Crystal & Case & Theory & Remark & Isotropic hyperfine coupling constant of ¹⁷⁷Hf [MHz] & ¹⁷⁷Hf anisotropic hyperfine parameter b (A∥ = a + 2b) [MHz] \\
\hline
monoclinic hafnium oxide & complex formed by a sulfur substitutional on oxygen and an yttrium substitutional on hafnium, charge 0, spin 1/2, on the O site with 3 Hf at a mean 2.08 Å, about C1 symmetry, nucleus: Hf with 7 O at 2.06 to 2.27 Å and 1 S at 2.76 Å, 2.76 Å from the atom with the most spin & r2SCAN on HSE06 geometries & this charge is never the stable one; the isotropic part lacks core polarization & -10.3 & 0.29 \\